Simulation summary

According to mTASK, Cu3CdSn2O6 (P4mm) (remark: doubtful: a missing or small moment may come from starting with too little spin, or none) has a DOS within ~0.4 eV of E_F of 0.215 states/eV per atom.
At the SevenNet-l3i5 (machine-learned potential) level, TiAu2Zn (P4/mmm) shows a V/N of 17 Å³/atom.
At the PET-OMat-S (machine-learned potential) level, tetragonal TaRh6Ga (No. 123) shows a shear modulus (VRH average) of 99.15 GPa, an E_Hill of 258.6 GPa, a single-crystal elastic constant C11 of 379.4 GPa, a single-crystal elastic constant C12 of 103.3 GPa, a single-crystal elastic constant C13 of 178.5 GPa and a single-crystal elastic constant C33 of 303.2 GPa.
At the PBEsol level, Fe3IrN (Pm-3m) (remark: without LO-TO splitting) shows a highest optical phonon frequency at Γ of 586 cm-1.
According to r2SCAN, orthorhombic LaZn2GaAl (No. 44) (at 8 gigapascals) has a DOS within ~0.2 eV of E_F of 0.267 states/eV per atom.
According to r²SCAN+rVV10, trigonal TiPt2S2Se4 (No. 156) (remark: doubtful: it includes the strain energy of another functional's geometry) has a formation energy per atom of -0.8 eV per atom.
According to HSE06, Pd6AgAl2 (Fmmm) (on the lattice of Pd6CuAl2) has a computed bandgap energy of 0.0 eV.
According to r2SCAN, orthorhombic Au3Cu3Ga2 (No. 47) has a DOS within ~0.2 eV of E_F of 0.272 states/eV per atom, a shear modulus (VRH average) of 19.80 GPa, an E_Hill of 56.77 GPa, a polycrystalline Poisson's ratio ν (Hill average) of 0.434, a polycrystalline longitudinal elastic wave velocity v_l of 3.611 km s⁻¹ and a transverse wave speed c_T in a polycrystalline solid of 1.233 km s⁻¹.